DFT results

Crystal  Space group  Functional  Total magnetic moment per atom [μB/atom]
orthorhombic Bi4Mn  Cmmm  r2SCAN  0.00